Simulation summary

| compound | space group | case | functional | remark | result |
|---|---|---|---|---|---|
| an isolated pair of neutral Pd and Lu atoms | - | lowest electronic state found, head-on collision, by centre-of-mass energy | scalar-relativistic Hartree-Fock | not checked against measurements | minimum approach distance at an energy of 1 eV 1.933 Å; minimum approach distance at an energy of 3 eV 1.821 Å; minimum approach distance at an energy of 10 eV 1.631 Å; minimum approach distance at an energy of 30 eV 1.417 Å; minimum approach distance at an energy of 100 eV 1.164 Å; minimum approach distance at an energy of 300 eV 0.940 Å |
| monoclinic (P21/c) Hf0.5Zr0.5O2 with Mg on 3.12% of the cation sites and W on 3.12% of the cation sites | - | stress-free, one quasi-random Hf15Zr15MgWO64 cell | r²SCAN+rVV10 | - | effective coordination of Mg atoms 6.1; average bond length of Mg 2.139 Å; effective coordination of Hf atoms 6.7; average bond length of Hf 2.126 Å; effective coordination of Zr atoms 6.7; average bond length of Zr 2.136 Å |
| amorphous In-Zn oxide (In:Zn = 5:1) | - | In atom (bonded to 6 O at 2.11 to 2.50 Å), defect-free, quenched sample 2 | HSE06 on r²SCAN geometries | such values missed their lab check, which had only other elements; a learned potential made the glass; the sign means little, as η is near 1 | ¹¹⁵In nuclear quadrupole coupling constant (C_Q) -291 MHz |
| an O vacancy near the interface of amorphous SiO2 on amorphous InGaZnO4 (model 2) | - | 1.7 Å into the amorphous SiO2 from interface 1 | HSE06 hybrid DFT | one site in one model; a metastable level; a nearby site is lower; a lower state of another sort isn't counted; includes a wider rearrangement of the stack; this method missed its lab check | Et − Ev (+2/+1), a-InGaZnO4 2.61 eV; Et − Ev (+1/0), a-InGaZnO4 1.84 eV |
| amorphous Ga2O3 | - | O atom (neighbours Ga at 1.88 Å (which has 4 O), Ga at 1.89 Å (4 O), Ga at 1.95 Å (5 O); 1.97 Å from the defect) at an O vacancy (charge +2; the missing O was bonded to 2 Ga; nearest metals Ga at 2.4 Å, Ga at 2.7 Å, Ga at 3.0 Å, Ga at 3.3 Å and Ga at 3.5 Å), 1 eV broadening, energy scale calibrated to ZnO's measured peak | r²SCAN with half a core hole | such values missed their lab check; a learned potential made the glass | O K-edge absorption threshold (taken at a cross-section of 0.25 Mb) 533.03 eV; absorption-weighted mean photon energy ⟨E⟩ at the O K edge from 528 to 548 eV 539.41 eV; oxygen K-edge absorption peak energy (1st of 3 peaks) 534.6 eV; O K-edge absorption peak energy (2nd of 3 peaks) 539.5 eV; energy of the 3rd of 3 peaks in the O K-edge XAS spectrum 543.6 eV |
| the gas-phase dissociative electron attachment e⁻ + SiCl(OH)2 → SiCl(OH)⁻ + OH | - | - | B2GP-PLYP-D3(BJ)//ωB97X-D3(BJ) | not checked against measurements | thermochemical threshold at 0 K 3.05 eV |
| fcc Cu Σ9 (114)[1-10] symmetrical tilt grain boundary with S impurity | - | 1.08 nm² per solute atom | r2SCAN meta-GGA | only its sign was checked against measurements | Rice-Wang strengthening energy per solute atom (positive = strengthening, negative = embrittling), solute left at its as-cleaved site -1.37 eV; change in ideal work of separation per area, solute remaining where cleavage leaves it -0.20 J/m2 |
| Si(100)-(2×1) with two H per dimer, one on each dimer atom | - | reaction B2H6 → B2H5* + H* (opening one of the surface's Si-Si bonds), in-plane cell area 1.18 nm² | r²SCAN+rVV10 | - | newly formed B-Si bond length in the product 2.14 Å; newly formed H-Si bond length in the product 1.48 Å |
| surface reaction cyclo[C(CH2CH3)(O)CCCHCH](ads) → cyclo[C(CH2CH3)(O)CCCCH](ads) + H(ads) on Ru(10-15) | - | - | rev-vdW-DF2 | not checked against measurements | reaction energy for separately adsorbed reactants and products 0.04 eV |
| TaC | Fm-3m | Pt incorporated on the Ta sublattice | RPBE on r²SCAN geometries | not checked against measurements | dissolution energy of Pt with elemental bulk Pt and Ta as reference states 5.21 eV |
| defect of charge +2 consisting of holes self-trapped as a peroxide in a loosely packed amorphous InGaZnO4 network of density 5.24 g/cm³ | - | on atoms at most a few Å from an O site at the VB maximum, starting bond distances to Ga/Zn/In = 1.88/1.90/2.06 Å | HSE06 (relaxed in HSE06) | a learned potential made the glass; not checked against measurements, and a related check on crystals missed; one site in one model | effective U of the defect -0.31 eV |
| the reaction MoOCl2* → MoOCl* + Cl* on Si-terminated hexagonal MoSi2(10-11) | - | - | RPBE//rev-vdW-DF2 | this method puts whole depositions too far uphill | reaction energy for separately adsorbed reactants and products 0.12 eV |
| amorphous In-Ga-Zn oxide (In:Ga:Zn = 10:1:1) | - | In atom (bonded to 5 O; 3.08 Å from the defect) at an O vacancy (charge 0; the missing O was bonded to 3 In; nearest metals In at 1.7 Å, In at 2.1 Å, In at 2.1 Å, In at 3.1 Å and In at 3.6 Å) | LAK on r²SCAN geometries | such values missed their lab check, which had only other elements; a learned potential made the glass; the sign means little, as η is near 1 | ¹¹⁵In nuclear quadrupole coupling constant (C_Q) -190 MHz |
| amorphous In-Ga-Zn oxide (In:Ga:Zn = 5:1:3) | - | O atom (neighbours Ga at 1.83 Å (which has 4 O), Zn at 1.96 Å (4 O), Zn at 2.05 Å (4 O), In at 2.48 Å (6 O); 2.5 Å from the defect) at interstitial H (charge -1; as H on metal; nearest metals In at 1.8 Å, Zn at 1.9 Å, In at 2.3 Å, Ga at 2.5 Å and Zn at 3.4 Å) | HSE06 on r²SCAN geometries | such values missed their lab check; a learned potential made the glass; usually not the lowest form at this charge | ¹⁷O NMR quadrupolar coupling parameter C_Q 3.16 MHz; asymmetry parameter of the nuclear quadrupole interaction 0.32 |
| initially bare α-Al2O3(0001), after adsorbing 15.3 HF per nm² | - | reaction HF(g) → HF(surface, split or whole), 1.37 nm² cell | RPBE//r²SCAN+rVV10 | not checked against measurements; a rebuilt layer, which a real surface needn't reach | ΔEr averaged over coverage from 0 to this value -1.10 eV; ΔEr averaged over the coverage interval starting at 10.2 nm⁻² and ending at this coverage -0.49 eV |
| amorphous Ga-Zn oxide (Ga:Zn = 2:1) | - | O atom (bonded to 3 Ga and 1 Zn; to 3 Ga without the defect; 2.61 Å from the defect) at an O vacancy holding one H (charge +1; as H on metal; the missing O was bonded to 2 Ga and 1 Zn; nearest metals Ga at 1.8 Å, Zn at 2.0 Å, Ga at 2.5 Å, Zn at 3.1 Å and Ga at 3.3 Å) | r2SCAN meta-GGA | not checked against measurements; a learned potential made the glass; without the cell's charged background, about 0.2 eV higher per unit of positive charge; with the core hole its sign may differ | O 1s binding energy shift in the initial-state approximation, relative to the O mean in the pristine film 0.96 eV; O 1s BE shift (initial state only, same atom, defective minus pristine) 0.06 eV |
| otherwise H-covered Ge(110) | - | band of the Ge-H stretch of GeH bonded to three Ge (one mode per cell) at the reacting site before the step PH3(g) → PH2* + H* (at two bonded surface atoms (bare Ge and bare Ge)), 1.4 nm² cell | r²SCAN+rVV10 | - | mean bond length ⟨r⟩ of the stretching bonds 1.550 Å; k∥ (Cartesian, interatomic, along the bond) 14.3 eV/Å² |
| monoclinic HfO2 | P21/c | v_{O}-mediated S_{O} diffusion, path: the lowest for long-range travel within one plane, charge 0 | HSE06 hybrid DFT | a rival form or path lies close; not checked against measurements | volume of migration, defined as +∂Em/∂p 5.7 Å³; slope of migration energy vs. tensile biaxial strain in the (001) plane -106 meV/%; dE_m/dε (uniaxial stress ∥ [100], tensile ε > 0) -71 meV/% |
| methyl-functionalized amorphous SiO2 (model of SiOCH) with 2.8 Si-CH3/nm² and 1.4 OH/nm² | - | reaction O-H* + Ru(cymene)(chd) → O-Ru(chd)(cymene·H)* (Ru(cymene)(chd) = (1,3-cyclohexadiene)(p-cymene)ruthenium), 1.45 nm² periodic slab, gas held at 10 Pa | transition-state theory on optB88-vdW//r²SCAN+rVV10 | r2SCAN+rVV10 missed its lab check on sticking probabilities; a lower path may exist; one patch of a glass that a learned potential made; the slab may have a lower form; with estimated vibrations | log10 of the rate constant from the adsorbed state in s⁻¹ at 250 °C -2.7 |
| dissociation of adsorbed CH2CO into adsorbed CHCO and H on Ir(111) | - | - | harmonic transition-state theory on rev-vdW-DF2 | this method missed its lab check on barriers | base-10 logarithm of the forward reaction rate constant in s⁻¹ at 200 °C 10.8; base-10 logarithm of the forward reaction rate constant in s⁻¹ at 300 °C 11.3; base-10 logarithm of the forward reaction rate constant in s⁻¹ at 400 °C 11.7; log10 of the backward rate constant in site⁻¹ s⁻¹ at 300 °C and unit coverages 7.5; log10 of the probability of reaction per surface impingement from the gas at 300 °C 0.0 |
| reaction RhO(EtCp)* → Rh(EtCp)* + O* on Rh(111) | - | - | rev-vdW-DF2 | this method missed its lab check | Ea from the adsorbed reactant 0.14 eV |
| gaseous ZrCl | - | name: zirconium monochloride | CCSD(T)//ωB97X-D3(BJ) | not checked against measurements | VDE (anion) 1.34 eV |
| clean tungsten (110) surface | - | reaction HexSH → C6H13S* + H* (by C-H scission; HexSH = hexanethiol), 1.13 nm² periodic slab, gas held at 10 Pa | transition-state theory on optB88-vdW//r²SCAN+rVV10 | r2SCAN+rVV10 missed its lab check on sticking probabilities; with estimated vibrations | log10 of the rate constant from the adsorbed state in s⁻¹ at 250 °C 5.8 |
| gaseous SiH3(NH2) | - | name: aminosilane | binary-encounter-Bethe (BEB) theory on Hartree-Fock orbitals with an ωB97M-V threshold | not checked against measurements | peak electron-impact TICS 6.85 Å²; E(σ_max) for electron-impact ionization 69 eV |